Simulation summary

monoclinic (P21/c) ZrO2 with Sc on 6.25% of the cation sites and compensating vacancies on 1.56% of the O sites (clamped to the polar phase's (001) plane at +1% biaxial strain, in its own lowest orientation, one quasi-random Zr30Sc2O63 cell) was studied in r²SCAN+rVV10, where its effective coordination number of Sc equals 6.2, its mean interatomic distance from Sc to its bonded neighbors equals 2.137 Å, its effective coordination number of Zr equals 6.7, its mean interatomic distance from Zr to its bonded neighbors equals 2.146 Å, its effective coordination number of O equals 3.4 and its mean interatomic distance from O to its bonded neighbors equals 2.146 Å.

polar o-Hf0.5Zr0.5O2 with 6.25% of the cations replaced by Sc and 1.56% of the O sites left vacant as compensation (+3% biaxial strain relative to the polar phase's (111) plane, lowest-energy orientation for this phase, one Hf15Zr15Sc2O63 SQS cell) was studied in r²SCAN+rVV10, where its effective coordination number of Sc equals 5.8, its mean interatomic distance from Sc to its bonded neighbors equals 2.137 Å, its effective coordination number of Hf equals 6.5, its mean interatomic distance from Hf to its bonded neighbors equals 2.140 Å, its effective coordination number of Zr equals 6.4 and its mean interatomic distance from Zr to its bonded neighbors equals 2.148 Å.